Ta4N5 (001) [I4/m, tetragonal] | RPBE (remark: on (001), next to N and Ta) | DFT-RPBE H2 dissociation barrier starting from the gas-phase molecule: 0.66 eV | RPBE transition-state energy for H2 dissociation: 0.66 eV
SnIn2ZnSb4 [I-4, tetragonal] | r²SCAN+rVV10 | formation energy per atom: -0.1 eV per atom